Calculated properties

Ge at the Σ5 symmetric tilt grain boundary with [001] tilt axis and (310) GB plane in bcc Mo, solute on the Mo site 2.1 Å away from the interface plane, boundary area of 0.78 nm² per solute atom / DFT-r2SCAN (remark: this method missed its lab check) / segregation energy relative to a substitutional site in bulk Mo (negative = favorable segregation): -0.25 eV
Cu segregant at the N-terminated Mo(110)/TiN(111) coincidence interface, solute coverage 1 atom per 0.98 nm², 14:13 coincidence cell, 0.8° rotation, TiN strained 0.2% and -2.7% / RPBE (remark: not checked against measurements; an idealized interface, with no sites tried inside the TiN) / segregation energy at the preferred site with respect to the substitutional position in bulk Mo (negative = exothermic): -0.32 eV